hexagonal YNi2Si (space group P6_3/mmc); r2SCAN; modulus of rigidity (G): 54 GPa; tensile modulus: 140 GPa
tetragonal CaIrP (space group I4_1md); r2SCAN; modulus of rigidity (G): 43 GPa; tensile modulus: 116 GPa
tetragonal EuOs2Si2 (space group I4/mmm); r2SCAN; modulus of rigidity (G): 83 GPa; tensile modulus: 205 GPa
β-WB (space group Cmcm); r2SCAN; modulus of rigidity (G): 209 GPa; tensile modulus: 525 GPa [experiment: Young's modulus = 608 GPa (β, orthorhombic Bf CrB-type)]
orthorhombic Ni2MnSi (space group Pmmn); r2SCAN; modulus of rigidity (G): 54 GPa; tensile modulus: 147 GPa
β-SrCN2; PBE; modulus of rigidity (G): 16 GPa; tensile modulus: 45 GPa
rhombohedral Fe3CoSi4 (space group R3), non-spin-polarized; r2SCAN; modulus of rigidity (G): 143 GPa; tensile modulus: 359 GPa
orthorhombic V5Be2B4 (space group Immm), non-spin-polarized; r2SCAN; modulus of rigidity (G): 147 GPa; tensile modulus: 363 GPa